DFT results

We ran r2SCAN with HSE06 band edges on interstitial H in Fr2ZrW3O12 (C2) (remark: further charges may be stable) and found that its zero phonon line (hole capture at charge 0) is 3.46 eV, its relaxation energy (hole capture at charge 0) is 0.74 eV, its mean phonon energy (hole capture at charge 0) is 89 meV, its lower bound on the Huang Rhys factor (hole capture at charge 0) is 8.3, its classical barrier to nonradiative capture (hole capture at charge 0) is 2.49 eV and its emission peak if radiative (hole capture at charge 0) is 2.72 eV. When the V_O defect in NaZnPO4 (P21/c, monoclinic) (crystallographic site 4e, x/a = 0.31, y/b = 0.64, z/c = 0.09) is calculated with DD-RSH-CAM (remark: further charges may be stable), the transition level above valence band (+2/0) is 4.81 eV and the transition level below conduction band (+2/0) is 4.20 eV. We ran HSE06 on the S_O defect in bromellite (BeO) (remark: further charges may be stable) and found that its transition level above valence band (+4/+2) is 0.51 eV, its transition level below conduction band (+4/+2) is 9.07 eV, its transition level above valence band (+2/+1) is 1.50 eV, its transition level below conduction band (+2/+1) is 8.07 eV, its transition level above valence band (+1/0) is 1.57 eV and its transition level below conduction band (+1/0) is 8.01 eV. When a random substitutional alloy of IrAs0.75Sb2.25 (Im-3, cubic) is calculated with r²SCAN, the mixing energy is 41.6 meV/atom, the interaction parameter is 0.296 eV per shared site, the density is 9.10 g/cm³ and the volume above Vegard's law is 0.4 %. We ran r²SCAN on a (0 1 1)-oriented MnFe2B4 surface (Immm, orthorhombic) (Mn-terminated, with B beneath and, on the other side, B-terminated, with Fe beneath) and found that its mean surface energy is 2.99 J/m² and its mean tensile surface stress averaged over directions is 2.3 N/m. We ran r²SCAN on a self-trapped hole in Cd2GeSiP4 (I-4) (remark: no self-trapped carrier was found) and found that its trapping energy is 0.00 eV. When Ba vacancy hopping in Ba2In (Pnma, orthorhombic) (path: the easiest that leads in all three directions) is calculated with r2SCAN on a learned potential's paths, the migration barrier in all three directions is 0.36 eV. When the Sr_i defect in SrTiN2 (P4/nmm, tetragonal) is calculated with HSE06 (remark: further charges may be stable), the transition level above valence band (+2/+1) is 1.93 eV, the transition level below conduction band (+2/+1) is 0.03 eV, the transition level above valence band (+1/0) is 1.96 eV and the transition level below conduction band (+1/0) is 0.00 eV. When a random substitutional alloy of Ba2V0.5As1.5O7 (P-1, triclinic) is calculated with r²SCAN, the mean nearest neighbour distances (V–O) is 1.72 Å and the mean nearest neighbour distances (As–O) is 1.70 Å. We ran r2SCAN+rVV10 on a (1 1 0)-oriented C14H16CuN6S2 surface (Cmc21, orthorhombic) (H-terminated, with H (out of H2S), C, 2 H, N, HS (out of H2S) and 2 C beneath, from the bulk band edges) and found that its ionization energy is 5.19 eV. When a random alloy of Cu2Mg0.75Mn0.25SiSe4 (Pmn21) is calculated with r²SCAN, the volume is 21.9 Å³ per atom. When a (1 1 0)-oriented rock salt SnTe surface (terminated by half a plane of SnTe, with SnTe beneath) is calculated with r2SCAN+rVV10, the outer atoms move out from slab middle (Te) is -0.02 Å and the outer atoms move out from slab middle (Sn) is -0.27 Å. When a (1 1 0)-oriented orthorhombic Bi2SiO5 surface (Cmc21, orthorhombic) (Bi-terminated, with O beneath) is calculated with r²SCAN, the surface energy is 0.79 J/m². When a (1 0 1)-oriented CuGaSeS surface (I212121, orthorhombic) (Cu-terminated, with S beneath, from the bulk band edges) is calculated with HSE06, the electron affinity is 3.99 eV. When the Ni_Zn defect in cubic ZnIn2S4 (Fd-3m, cubic) (under the most favorable growth conditions for the defect) is calculated with r2SCAN with HSE06 band edges, the formation energy with Fermi level at valence band top (charge +4) is -0.33 eV, the formation energy with Fermi level at valence band top (charge +3) is -0.34 eV, the formation energy with Fermi level at valence band top (charge +2) is 0.14 eV, the formation energy with Fermi level at valence band top (charge +1) is -0.11 eV, the formation energy with Fermi level at valence band top (charge 0) is 0.44 eV and the formation energy with Fermi level at valence band top (charge -1) is 2.33 eV. We ran r²SCAN on a vacancy of Mg next to a vacancy of O in MgO (Fm-3m) and found that its binding energy (positive if they attract) (v_Mg(-1) + v_O(+2) → v_Mg–v_O(+1)) is 1.91 eV, its binding energy (positive if they attract) (v_Mg(-2) + v_O(+2) → v_Mg–v_O(0)) is 2.63 eV, its binding energy (positive if they attract) (v_Mg(-2) + v_O(+1) → v_Mg–v_O(-1)) is 1.38 eV and its binding energy (positive if they attract) (v_Mg(-2) + v_O(0) → v_Mg–v_O(-2)) is 0.14 eV. We ran HSE06 on the Si_Al defect in θ-Al2O3 (C2/m, monoclinic) and found that its net spin moment (charge +1) is 0 μB and its net spin moment (charge -1) is 0 μB. We ran DD-RSH-CAM on the H_i defect in BiInS3 (P21/m, monoclinic) and found that its transition level above valence band (+1/-1) is 1.79 eV and its transition level below conduction band (+1/-1) is 0.29 eV. When a (10-10)-oriented Cu2Al3 surface (P-3m1, trigonal) (terminated by half a plane of Al, with CuAl beneath) is calculated with r²SCAN, the outer atoms move out from slab middle (Al) is -0.03 Å. When the Mg_Al defect in andalusite (Al2SiO5) (Wyckoff position 4e (0, 0, 0.24), at the chemical potential limit most favorable to the defect) is calculated with r2SCAN with HSE06 band edges (remark: further charges may be stable), the formation energy with Fermi level in mid gap is -0.04 eV. When a (0 2 1)-oriented BaMgIn11 surface (C2/m, monoclinic) (terminated by half a plane of In, with BaIn4 beneath) is calculated with r²SCAN, the work function is 3.62 eV. We ran r2SCAN with HSE06 band edges on the Pr_i defect in Pr2(HPO3)3·H2O (P21/c, monoclinic) (in equilibrium with the host's decomposition products) and found that its formation energy with Fermi level at valence band top (charge -3) is 25.76 eV. When the Pd_i defect in Ca2PdO4 (Pbam, orthorhombic) is calculated with r2SCAN with HSE06 band edges, the emission width at 300 K (hole capture at charge 0) is 0.34 eV. We ran r2SCAN+U+rVV10 on VBr3 (P-1) and found that its exfoliation energy is 13.1 meV/Å², its exfoliation energy is 58 meV/atom, its layer ionisation energy is 6.74 eV, its layer electron affinity is 5.56 eV and its layer net moment is 2 μB per formula unit. When the (Au_Cu + Cu_Au) defect complex in L10 CuAu (P4/mmm, tetragonal) (charge: 0) is calculated with r²SCAN, the energy to exchange two nearby atoms is 0.43 eV. We ran r²SCAN on a (10-11)-oriented In3VO6 surface (R-3, rhombohedral) (terminated by half a plane of O, with O and In beneath) and found that its work function is 4.73 eV. We ran r2SCAN+U on a (0 1 1)-oriented Co3(BO3)2 surface (Pnnm, orthorhombic) (O-terminated, with CoO beneath) and found that its moment within spheres of topmost atoms (Co) is 2.51 μB. When Si vacancy in Ca3In2Si3O12 (Ia-3d) (in the growth that favours it most) is calculated with r2SCAN with HSE06 band edges (remark: further charges may be stable), the formation energy with Fermi level at valence band top (charge -2) is 12.40 eV, the formation energy with Fermi level at valence band top (charge -3) is 15.23 eV and the formation energy with Fermi level at valence band top (charge -4) is 19.28 eV. When a (0 1 0)-oriented monoclinic Sr2CdWO6 surface (O-terminated, with O beneath, from the bulk band edges) is calculated with HSE06, the electron affinity is 2.54 eV. We ran r²SCAN on a (0 0 1)-oriented Ba2V2O7 surface (P-1, triclinic) (O-terminated, with O and BaO2 beneath, from the bulk band edges) and found that its ionization energy is 6.18 eV. When Sr2WO5 (Pnma) is calculated with r²SCAN, the volume is 13.7 Å³ per atom. When a random substitutional alloy of Ti0.476Hf0.524Te2 (P-3m1, trigonal) is calculated with r2SCAN+rVV10, the formation energy is -0.90 eV per atom.